DFT results

| compound | space group | case | method | remark | result |
|---|---|---|---|---|---|
| GdCu | Pm-3m | - | r²SCAN | doubtful | density of states within about 0.2 eV of the Fermi level 0.776 states/eV per atom; spin polarisation near the Fermi level 12.59 % |
| Fe2Co3Ni3 | R-3m | - | WC | - | density of states within about 0.2 eV of the Fermi level 1.405 states/eV per atom; spin polarisation near the Fermi level -75.91 %; largest spin moment on one atom 2.624 μB |
| Hg2Ga2SSe3 | P3m1 | - | LDA | - | density of states within about 0.2 eV of the Fermi level 0.424 states/eV per atom |
| intermetallic Ca2Au2Pb | P4/mbm | uniaxial strain ∥ [110]: +2%, transverse dimensions constant | r²SCAN | - | density of states within about 0.2 eV of the Fermi level 0.403 states/eV per atom; uniaxial stress, positive in tension 1.649 GPa |
| titanium chromium carbide (TiCrC2) | R-3m | +1.6% (11-20) biaxial strain, out-of-plane dimension fixed | LDA | - | density of states within about 0.2 eV of the Fermi level 0.506 states/eV per atom; mean Fermi velocity 2.717 10⁵ m/s |
| intermetallic Ru3Ag | Immm | - | GGA-PBE | - | density of states within about 0.2 eV of the Fermi level 1.261 states/eV per atom; mean Fermi velocity 2.739 10⁵ m/s; Drude plasma energy (mean over directions) 4.809 eV; resistivity times mean free path, ρλ (mean over directions) 8.040 10⁻¹⁶ Ω m² |
| Pt2S2SeTe | P3m1 | - | WC | - | density of states within about 0.2 eV of the Fermi level 0.611 states/eV per atom |
| yttrium hexaboride | Pm-3m | - | GGA-PBE | - | density of states within about 0.2 eV of the Fermi level 0.120 states/eV per atom |
| tungsten iron boride (WFeB8) | C2/m | - | PBE+rVV10L | - | density of states within about 0.2 eV of the Fermi level 0.111 states/eV per atom |
| WNbS3Se | P3m1 | at the lattice parameters of WVS3Se | GGA-PBE | - | density of states within about 0.2 eV of the Fermi level 0.479 states/eV per atom |
| platinum cobalt boride (PtCoB2) | P21/m | - | GGA-PBEsol | - | density of states within about 0.2 eV of the Fermi level 0.510 states/eV per atom |
| β-In2Se3 | R-3m | - | PBE+D4 | doubtful | density of states within about 0.2 eV of the Fermi level 0.102 states/eV per atom |
| SnGe | I-4m2 | +1% biaxial strain in the (110) plane, other dimensions held | LDA (VWN) | - | density of states within about 0.2 eV of the Fermi level 0.474 states/eV per atom; mean Fermi velocity 11.84 10⁵ m/s |
| barium titanium vanadium sulfide (Ba2TiVS6) | P-3m1 | - | LDA | doubtful | density of states within about 0.2 eV of the Fermi level 0.335 states/eV per atom; largest spin moment on one atom 0.064 μB; spin polarisation near the Fermi level 26.11 % |
| intermetallic AgCu2Ga | F-43m | at the lattice parameters of AgCu2Al | GGA-PBEsol | - | density of states within about 0.2 eV of the Fermi level 0.267 states/eV per atom; mean Fermi velocity 12.11 10⁵ m/s |
| intermetallic MoRe6Co | P-6m2 | +1% biaxial strain parallel to (11-20) | GGA-PBE | doubtful: the average over energy may be far from the value at the Fermi level itself, and can even change the other way | density of states within about 0.2 eV of the Fermi level 0.862 states/eV per atom |